{"formula": "HfTi2N3", "sg": "C2/m", "xc": "SevenNet-l3i5 (machine-learned potential)", "energy relative to the P2/m order [meV/atom]": -1.535}
{"formula": "ordered Ta0.5Nb0.5W", "sg": "#6", "xc": "SCAN", "remark": "doubtful: it includes the strain energy of another functional's geometry", "energy relative to the P2/m order [meV/atom]": -4.952}
{"formula": "NbTaO5", "sg": "#11", "xc": "AM05", "remark": "doubtful: it includes the strain energy of another functional's geometry", "energy relative to the P2/m order [meV/atom]": 0.275}
{"formula": "Sc2YN3", "sg": "#164", "xc": "PET-OMAD-S (machine-learned potential)", "energy relative to the P2/m order [meV/atom]": -16.98}
{"formula": "Hf2VC3", "sg": "P21/m", "xc": "LDA (VWN)", "remark": "doubtful: it includes the strain energy of another functional's geometry", "energy relative to the P2/m order [meV/atom]": -33.80}
{"formula": "ordered Sn0.25Si0.75O2", "sg": "#12", "case": "C2/m-ordered", "xc": "r2SCAN+D3(BJ)", "remark": "doubtful: it includes the strain energy of another functional's geometry", "energy relative to the P2/m order [meV/atom]": -9.229}
{"formula": "ZrPtS4", "sg": "C2/m", "xc": "r2SCAN+SOC", "remark": "doubtful: it includes the strain energy of another functional's geometry", "energy relative to the P2/m order [meV/atom]": -26.30}
{"formula": "BiSbTe3", "sg": "P21/m", "xc": "DFT-HSE06", "remark": "doubtful: it includes the strain energy of another functional's geometry", "energy relative to the P2/m order [meV/atom]": -2.696}
{"formula": "ordered YGa0.5Al0.5N2", "sg": "#74", "case": "Imma chemical order, 62% hetero-pairs", "xc": "DFT-PBEsol", "energy relative to the P2/m order [meV/atom]": 71.49}
{"formula": "PbSnSSe", "sg": "C2", "xc": "HSE03", "remark": "doubtful: it includes the strain energy of another functional's geometry", "energy relative to the P2/m order [meV/atom]": -10.36}
{"formula": "Li2NaF3", "sg": "#164", "xc": "SevenNet-l3i5 (machine-learned potential)", "energy relative to the P2/m order [meV/atom]": -18.09}
{"formula": "SrEuO2", "sg": "#6", "xc": "PET-OMat-S (machine-learned potential)", "energy relative to the P2/m order [meV/atom]": -1.827}